Calculated properties

When Au on Ge's site in diamond-cubic Ge in Fd-3m (at the measured lattice, charge -2, spin 1/2, about Cs symmetry, nucleus: Ge with 4 Ge at 2.45 to 2.46 Å, 4.05 Å from the atom with the most spin, mean of 2 alike) is calculated with HSE06 hybrid DFT (remark: sensitive to the k-mesh; the isotropic part lacks core polarization), the germanium-73 hyperfine tensor eigenvalue closest to zero is -8.99 MHz, the intermediate-magnitude principal value of the ⁷³Ge hyperfine tensor is -9.24 MHz and the principal component of A(⁷³Ge) with the largest absolute value is -14.8 MHz.

We ran HSE06 hybrid DFT on a substitutional Ni impurity at the Si site in zinc-blende Si0.5Ge0.5 (an ordered alloy, charge -1, spin 1/2, about Cs symmetry, nucleus: Ge with 1 Ni at 2.35 Å and 3 Si at 2.39 to 2.44 Å, 2.35 Å from the atom with the most spin, mean of 2 alike) (remark: not the lowest state that a search found; not HSE06's ground state; the isotropic part lacks core polarization) and found that its germanium-73 hyperfine tensor eigenvalue closest to zero is -45.7 MHz, its intermediate-magnitude principal value of the ⁷³Ge hyperfine tensor is -47.1 MHz and its principal component of A(⁷³Ge) with the largest absolute value is -48.8 MHz.

We ran HSE06 hybrid DFT on F on O's site next to Ge on Al's site in alpha-Al2O3 in R-3c (charge -1, spin 1/2, about C1 symmetry, nucleus: Ge with 2 O at 1.94 to 1.95 Å, part of the defect and with the most spin) (remark: this charge is never the stable one; the isotropic part lacks core polarization) and found that its germanium-73 hyperfine tensor eigenvalue closest to zero is 38.5 MHz, its intermediate-magnitude principal value of the ⁷³Ge hyperfine tensor is 40.7 MHz and its principal component of A(⁷³Ge) with the largest absolute value is -94.9 MHz.

When the Ge–vacancy pair in diamond (carbon) (charge 0, spin 1, about D3d symmetry, nucleus: Ge with 6 C at 2.02 to 2.03 Å, part of the defect, 2.02 Å from the atom with the most spin) is calculated with HSE06 hybrid DFT (remark: the isotropic part lacks core polarization), the germanium-73 hyperfine tensor eigenvalue closest to zero is 56.1 MHz, the intermediate-magnitude principal value of the ⁷³Ge hyperfine tensor is 58.9 MHz and the principal component of A(⁷³Ge) with the largest absolute value is 58.9 MHz.

When a substitutional F impurity at the O site neighboring a substitutional Ge impurity at the Y site in C-type yttrium oxide (charge -1, spin 1/2, on the Y site with 6 O at a mean 2.28 Å, about C1 symmetry, nucleus: Ge with 2 O at 1.89 to 1.92 Å, part of the defect and with the most spin) is calculated with HSE06 hybrid DFT (remark: the isotropic part lacks core polarization), the germanium-73 hyperfine tensor eigenvalue closest to zero is -27.2 MHz, the intermediate-magnitude principal value of the ⁷³Ge hyperfine tensor is -30.1 MHz and the principal component of A(⁷³Ge) with the largest absolute value is -115 MHz.

When a substitutional Ti impurity at the Ge site in α-quartz germanium dioxide in P3121, trigonal (charge +1, spin 1/2, about C1 symmetry, nucleus: Ge with 4 O at 1.73 to 1.76 Å, 4.36 Å from the atom with the most spin) is calculated with HSE06 hybrid DFT (remark: a lower, rearranged state exists; the isotropic part lacks core polarization), the germanium-73 hyperfine tensor eigenvalue closest to zero is 0.79 MHz, the intermediate-magnitude principal value of the ⁷³Ge hyperfine tensor is 0.84 MHz and the principal component of A(⁷³Ge) with the largest absolute value is 0.85 MHz.

When a substitutional Ge impurity at the Zr site neighboring a substitutional Hf impurity at the Zr site in monoclinic zirconia (charge +1, spin 1/2, about C1 symmetry, nucleus: Ge with 6 O at 1.85 to 2.15 Å, part of the defect, 2.88 Å from the atom with the most spin) is calculated with HSE06 hybrid DFT (remark: the isotropic part lacks core polarization), the germanium-73 hyperfine tensor eigenvalue closest to zero is -0.29 MHz, the intermediate-magnitude principal value of the ⁷³Ge hyperfine tensor is -0.43 MHz and the principal component of A(⁷³Ge) with the largest absolute value is -0.64 MHz.